{"compound": "MgHgZn2Te4", "space_group": "R3m", "method": "PET-OMat-S (machine-learned potential)", "bulk elastic modulus [GPa]": 37}
{"compound": "TiFeB2", "space_group": "Amm2", "method": "r2SCAN", "crystal density [g/cc]": 5.600, "average nearest-neighbor distance ⟨dNN⟩ [Å]": 2.004, "lattice constant a [Å]": 2.987, "b lattice parameter [Å]": 3.099, "length of lattice vector c [Å]": 8.030, "avg. NN distance at the Ti site (7 neighbors) [Å]": 2.293}
{"compound": "NaAgS", "space_group": "No. 67", "method": "PET-MAD-S 1.6+D3(BJ) (machine-learned potential)", "remark": "doubtful: it relaxed to a cell whose proportions differ from the given one's by over 8%", "atomic volume [A^3/atom]": 23.1}
{"compound": "Na₂TaNb₅O₁₆", "space_group": "No. 1", "method": "r2SCAN", "atomic volume [A^3/atom]": 12.2}
{"compound": "AlTaO4", "space_group": "C2/m", "method": "HSE06", "calculated energy gap [eV]": 5.74}
{"compound": "MgCd₅S₂Te₄", "space_group": "No. 156", "system": "at 6 GPa", "method": "r2SCAN", "remark": "without LO-TO splitting", "highest Γ-point phonon frequency [cm^-1]": 411}
{"compound": "Ni₂CuAuSn₈", "space_group": "No. 139", "method": "HSE06", "E_f [eV per atom]": -0.07}
{"compound": "Ni₃In₂Se₂", "space_group": "No. 166", "system": "-1.5% biaxial strain in the (11-20) plane", "method": "r2SCAN+rVV10", "atomic volume [A^3/atom]": 16.6}